Calculated properties

At the r²SCAN on HSE06 geometries level, the Va_N–Be_B center in cubic BN in F-43m (charge -1, spin 1/2, about Cs symmetry) shows a total spin population on the B atoms of 0.83 electrons, a total spin population on the Be atoms of 0.03 electrons and a total spin population on the N atoms of 0.14 electrons. At the DD-PBE0 on HSE06 geometries level, B on Mg's site next to Li on Mg's site in MgO in Fm-3m (charge +1, spin 1/2, about Cs symmetry) (remark: HSE06, which gave the structure, may spread the hole too far) shows a total spin population on the B atoms of 0.00 electrons, a total spin population on the Li atoms of 0.00 electrons, a total spin population on the Mg atoms of -0.01 electrons and a total spin population on the O atoms of 1.02 electrons. At the HSE06 level, the Y_Hf–B_Si center in tetragonal HfSiO4 in I4_1/amd (charge -1, spin 1/2, about Cs symmetry) shows a total spin population on the B atoms of -0.01 electrons, a total spin population on the Hf atoms of 0.00 electrons, a total spin population on the O atoms of 1.00 electrons, a total spin population on the Si atoms of 0.00 electrons and a total spin population on the Y atoms of 0.01 electrons. At the DD-PBE0 on HSE06 geometries level, the Mn_Ga–B_Ga center in wurtzite GaN in P6_3mc (charge 0, spin 2, about C1 symmetry) shows a total spin population on the B atoms of 0.01 electrons, a total spin population on the Ga atoms of 0.09 electrons, a total spin population on the Mn atoms of 3.79 electrons and a total spin population on the N atoms of 0.10 electrons. At the PBEsol on HSE06 geometries level, the F_i–B_C center in 4H-SiC (4H polytype, charge -1, spin 1/2, on the quasi-cubic site of C, about Cs symmetry) (remark: this charge is never the stable one) shows a total spin population on the B atoms of 0.37 electrons, a total spin population on the C atoms of 0.27 electrons, a total spin population on the F atoms of 0.10 electrons and a total spin population on the Si atoms of 0.26 electrons.